Simulation summary

Formula; Space group; System; Functional; Remark; ΔE_sub [eV]
copper selenophosphate; #121; As at the P position (As_P), 1 in 4; PET-MAD-S 1.6+D3(BJ) (machine-learned potential); -; 0.19
ScInGaN3; #12; Sn at the Ga position (Sn_Ga) (site 1 of 2), 1 in 4; WC; doubtful: it includes the strain energy of another functional's geometry; 1.67
VSn3S6Se2; #10; Pb at the Sn position (Pb_Sn) (site 2 of 3), 1 in 6; DFT-r2SCAN; doubtful: it includes the strain energy of another functional's geometry; 0.99
Hf2TaAu; P4/mmm; Mo substituting for Ta, 1 in 8; DFT-r2SCAN; -; -0.39
Ba2CoZnN; #123; Mg at the Co position (Mg_Co), 1 in 6; DFT-PBEsol; -; 0.71
Ga2AlAs3; #146; In at the Al position (In_Al) (site 2 of 2), 1 in 4; PET-OMat-S (machine-learned potential); -; 0.60
α-nickel molybdate; -; Cr at the Ni position (Cr_Ni) (site 2 of 2), 1 in 4; DFT (LDA); doubtful: it includes the strain energy of another functional's geometry; -2.63
Cu2CdSnS4; Pmn21; P substituting for S (site 1 of 3), 1 in 16; DFT-PBEsol; -; 1.18
sulphotsumoite (Bi₃Te₂S); -; substitutional Al impurity at the Bi site (next to 3 S), 1 in 18; optB88-vdW; doubtful: it includes the strain energy of another functional's geometry; -0.91
Cd2GeAs4; #62; Pb at the Cd position (Pb_Cd), 1 in 8; PET-OMat-S (machine-learned potential); -; 0.61
beta-Li3TaO4; C2/c; Re substituting for Ta, 1 in 4; DFT-HSE06; -; 5.76
BiTeO4; #1; Sb at the Te position (Sb_Te) (3-fold site), 1 in 8; DFT-HSE06; -; 0.33
WRuCu2Al6; #5; Fe at the Cu position (Fe_Cu) (14-fold site), 1 in 6; DFT-PBEsol; -; -0.21
SrLa3Zn2; #123; Mg at the Zn position (Mg_Zn), 1 in 8; DFT-HSE06; doubtful: it includes the strain energy of another functional's geometry; 0.43
gallium(II) sulfide; #166; Cd at the Ga position (Cd_Ga), 1 in 14; rVV10; -; 1.05
V3Al; #223; As at the Al position (As_Al), 1 in 8; DFT-r2SCAN; -; -1.40
Pt4S4Se3Te; #6; Bi at the S position (Bi_S) (site 3 of 4), 1 in 8; DFT (LDA); doubtful: it includes the strain energy of another functional's geometry; 0.87
IrCo5; P-62m; Fe substituting for Co (next to 9 Co and 3 Ir), 1 in 30; r2SCAN+rVV10; doubtful: it includes the strain energy of another functional's geometry; 0.08
Ta4GaAlC2; #187; N at the C position (N_C), 1 in 8; MACE-MPA-0 (machine-learned potential); -; -0.30
Cr3MnGa2; #99; Sn at the Ga position (Sn_Ga) (next to 6 Cr, 4 Ga and 4 Mn), 1 in 8; DFT-PBEsol; -; 1.14
Ga2AsSb; #156; Al at the Ga position (Al_Ga) (next to 4 Sb), 1 in 16; SG4; -; 0.13
Sr3MgAl8; R3m; Tl substituting for Al (site 2 of 4), 1 in 32; OFR2; doubtful: it includes the strain energy of another functional's geometry; 0.20
Ba2MgPd4In3; #21; La at the Ba position (La_Ba), 1 in 6; DFT-PBEsol; -; -0.21
VFe4AlSi2; #166; Ta at the vanadium position (Ta_V), 1 in 4; optB88-vdW; doubtful: it includes the strain energy of another functional's geometry; 0.54